formula	symmetry	theory	formation energy [eV per atom]
trigonal CsKZrF$_6$	P312, #149	PET-MAD-S 1.6 (machine-learned potential)	-3.68